r2SCAN meta-GGA run on CoMnLa2Si6 (Amm2), -2.25% biaxial strain in the (001) plane finished: electronic DOS in a window of about ±0.2 eV centered on the Fermi energy = 0.409 states/eV per atom, strain energy = 12.11 meV atom⁻¹, average in-plane normal stress (+ tensile, − compressive) = -5.162 GPa
HSEsol run on InZr2C (R3m) finished: electronic DOS in a window of about ±0.2 eV centered on the Fermi energy = 0.207 states/eV per atom, Fermi velocity averaged over the Fermi surface = 6.784 10⁵ m/s
optB86b-vdW run on ordered Cs0.5Na0.5InSi (P4mm) finished: electronic DOS in a window of about ±0.2 eV centered on the Fermi energy = 0.180 states/eV per atom
BLYP run on InRuSc2 (P4/mmm) finished: electronic DOS in a window of about ±0.2 eV centered on the Fermi energy = 0.405 states/eV per atom, Fermi velocity averaged over the Fermi surface = 5.238 10⁵ m/s
HSE06 hybrid DFT run on Ti3C (Cmcm) finished: electronic DOS in a window of about ±0.2 eV centered on the Fermi energy = 0.581 states/eV per atom
WC run on InCuCs2Cl6 (Fm-3m) finished: electronic DOS in a window of about ±0.2 eV centered on the Fermi energy = 0.204 states/eV per atom
r²SCAN+D4 run on SrMgAg5 (I-4m2) (remark: doubtful) finished: electronic DOS in a window of about ±0.2 eV centered on the Fermi energy = 0.390 states/eV per atom
SCAN run on AlScSr2O6 (Fm-3m) finished: electronic DOS in a window of about ±0.2 eV centered on the Fermi energy = 0.762 states/eV per atom